{"formula": "Al5 Co2 Ir3", "sg": "C2/m", "xc": "PBE", "average Ir-site bond length (8 nearest neighbors) [Å]": 2.574}
{"formula": "Ag2 Au3 In2 Sb3", "sg": "Pm", "xc": "r²SCAN", "d_avg (Sb site to first-shell neighbours) [Å]": 3.218}
{"formula": "CoPt3Si4", "sg": "Pm", "case": "+3% shear strain between [010] and [001]", "xc": "SevenNet-l3i5 (machine-learned potential)", "strain energy Es [meV per atom]": 1.674, "shearing stress (τ) [GPa]": 1.482}
{"formula": "wurtzite aluminum nitride", "sg": "P6₃mc", "xc": "GW (G₀W₀@PBE)", "calculated bandgap [eV]": 5.64, "observed": "band gap 6.02 eV (wurtzite, 298 K)"}
{"formula": "Ba4 Hf3 S12 Zr1", "sg": "P-1", "case": "-3% [001] uniaxial strain, lateral dimensions fixed", "xc": "r²SCAN", "hole effective mass (harmonic mean over directions) [m₀]": 0.406, "strain energy Es [meV per atom]": 11.36, "uniaxial stress σ (positive in tension) [GPa]": -4.992}
{"formula": "ordered Cd₀.₅Zn₀.₅Te", "sg": "Cm", "case": "(001)-plane biaxial strain: -3%", "xc": "HSE06@PBE", "calculated Eg (direct) [eV]": 1.627}
{"formula": "ordered In₀.₅Ga₀.₅N", "sg": "P3m1", "case": "+2.4% [1-100] uniaxial strain, lateral dimensions fixed", "xc": "PBE", "nearest-neighbor distance averaged over all atoms [Å]": 2.045, "shortest Ga–X distance (X in the first shell) [Å]": 1.958, "longest Ga–neighbour distance in the first coordination sphere [Å]": 2.089}
{"formula": "Cl3 Rb1 V1", "sg": "P6₃/mmc", "xc": "PBE", "remark": "without LO-TO splitting", "highest optical phonon frequency at Γ [cm⁻¹]": 324}
{"formula": "wurtzite aluminum antimonide", "xc": "PBE", "calculated Eg (direct) [eV]": 0.934, "observed": "AlSb (F-43m): smallest direct gap 2.21 eV (298 K)"}
{"formula": "B2 ruthenium monosilicide", "case": "(110)-plane biaxial strain: +3%", "xc": "vdW-DF-C09", "volume [Å³ per atom]": 12.9}
{"formula": "LiSrAlF₆ (LiSAF)", "sg": "P312", "case": "in the LiCaAlF₆ lattice", "xc": "GW (G₀W₀@PBEsol)", "calculated Eg (direct) [eV]": 12.11, "observed": "unstrained LiSrAlF6 (P-31c): optical gap 10.4 eV (optical absorption edge)"}
{"formula": "O2 Sn1 Zn1", "sg": "P4mm", "xc": "r²SCAN", "hole effective mass (harmonic mean over directions) [m₀]": 1.299}
{"formula": "B2 N1 P1", "sg": "R3m", "case": "-2.4% biaxial strain parallel to (0001), zero out-of-plane strain", "xc": "GFN1-xTB (tight binding)", "remark": "without LO-TO splitting", "highest optical phonon frequency at Γ [cm⁻¹]": 997}
{"formula": "Ge3 Sb4", "sg": "I-43d", "xc": "PBEsol", "remark": "doubtful", "ΔHf [eV atom⁻¹]": 0.20}
{"formula": "I5 Mg4 P1", "sg": "P-62m", "xc": "r²SCAN", "volume [Å³ per atom]": 34.9}
{"formula": "h-boron nitride", "sg": "P6₃/mmc", "case": "+1.6% [1-100] uniaxial strain, lateral dimensions fixed", "xc": "non-SCC DFTB+LJ (tight binding)", "remark": "doubtful", "hole effective mass (harmonic mean over directions) [m₀]": 0.983}